Computed values

formula; case; theory; remark; maximum pull-back force F_max(OH) [eV/Å]; vertical displacement of OH at maximum force [Å]; angle of departure from the surface normal as the recoiling OH comes clear [degrees]; in-plane translational energy of OH on leaving the surface [eV]; internal (rotational + vibrational) kinetic energy of the ejected OH as it comes clear [eV]; kinetic energy E_k of the slab as the OH comes free of the surface [eV]
hydroxylated monoclinic HfO2(-111), with 2.3 terminal OH, 2.3 bridging OH and 2.3 H2O per nm²; recoil ejection of OH from the surface, OH launched as a whole with 8.088 eV along the outward normal, its O having 1 bond to surface Hf and lying 0.56 Å below the outermost atom, 1.31 nm² surface cell, T = 0 K, single trajectory; r2SCAN molecular dynamics; the fragment may still share charge with the slab where its flight was stopped; 2.57; 0.62; 26; 0.42; 0.05; 0.39